formula & space group & case & method & formation energy from the elements [eV atom⁻¹] \\
\hline
tetragonal Cu₂Y₂Mg & P4/mbm & - & r²SCAN+SOC & -0.25 \\
triclinic TiTa₃Nb₂Hf₂C₈ & P1 & - & PBEsol & -0.81 \\
monoclinic ordered Sb₂Te₀.₅Se₂.₅ & Cm & - & rev-vdW-DF2 & -0.25 \\
monoclinic Au₂MgF₈ & C2/m & free-standing 2D crystal, 1 layer & r²SCAN+D3(BJ) & -1.83 \\